Calculated properties

We ran r²SCAN+rVV10 on a Br atom (bonded to 3 Mo of the surface; one of 2 alike) of reacted Br2 (split into 2 × Br (on Mo)) on bare Mo(110) (coverage 0.89 per nm²) (remark: other products may be lower) and found that its shortest bond length Br-Mo (to the surface) is 2.63 Å, its longest bond length Br-Mo (to the surface) is 2.73 Å and its height above the adsorbate-free surface's top heavy atom is 2.1 Å.